Task: estimate the r2SCAN+rVV10 result for Fe_1 on Pt(111).
Answer: nearest Pt neighbor distance at the minimum-energy binding site 2.39 Å, adatom height at the lowest-energy site, relative to the outermost atom of the clean surface 1.74 Å, net atomic charge from Bader analysis at the most stable site 0.82 e, adatom spin moment magnitude (Hirshfeld) at the preferred adsorption site 3.66 μ_B and relative energy of the hcp site with respect to the fcc site 0.033 eV